{"formula": "chalcopyrite AgAlS2", "sg": "No. 122", "case": "+2.4% equibiaxial strain in (001)", "xc": "PET-OMAD-S (machine-learned potential)", "energy relative to the unstrained cell [meV/atom]": 4.205, "mean in-plane stress, positive in tension [GPa]": 1.369}
{"formula": "CdHg5S4Te2", "sg": "No. 156", "case": "+2% uniaxial deformation along [11-20]", "xc": "DFT-r2SCAN", "energy relative to the unstrained cell [meV/atom]": 1.254, "uniaxial stress, positive in tension [GPa]": 0.741}
{"formula": "GaAlB2N4", "sg": "Amm2", "case": "-1.5% biaxial strain in the (001) plane", "xc": "DFT-PBEsol", "energy relative to the unstrained cell [meV/atom]": 6.017, "mean in-plane stress, positive in tension [GPa]": -7.603}
{"formula": "MgSeO4", "sg": "I-4", "case": "-0.75% biaxial strain in the (001) plane", "xc": "DFT-r2SCAN", "energy relative to the unstrained cell [meV/atom]": 0.098, "mean in-plane stress, positive in tension [GPa]": -0.112}
{"formula": "MgZn2In2O6 (magnesium zinc indium oxide)", "sg": "No. 160", "case": "+1% equibiaxial strain in (11-20)", "xc": "MACE-MPA-0 (machine-learned potential)", "energy relative to the unstrained cell [meV/atom]": 1.368, "mean in-plane stress, positive in tension [GPa]": 1.660}
{"formula": "ZnTe", "sg": "F-43m", "case": "+1.2% uniaxial strain along [001]", "xc": "DFT (LDA)", "energy relative to the unstrained cell [meV/atom]": 0.475, "uniaxial stress, positive in tension [GPa]": 0.582}
{"formula": "GeSe3Sn2", "sg": "No. 156", "case": "-1.6% equibiaxial strain in (11-20)", "xc": "SOGGA11", "remark": "doubtful", "energy relative to the unstrained cell [meV/atom]": 5.519, "mean in-plane stress, positive in tension [GPa]": -2.160}
{"formula": "La2FeAlO6 (lanthanum iron aluminum oxide)", "sg": "No. 87", "case": "-1.5% equibiaxial strain in (001)", "xc": "DFT-PBEsol", "remark": "not the ground state; doubtful: two programs disagree under PBEsol", "energy relative to the unstrained cell [meV/atom]": 5.177}